Computed values

- tetragonal As1 B3 P2 [I-4m2, No. 119], uniaxially strained by +1% along [100]: r2SCAN+D3(BJ) mean atomic volume 12.3 Å3/atom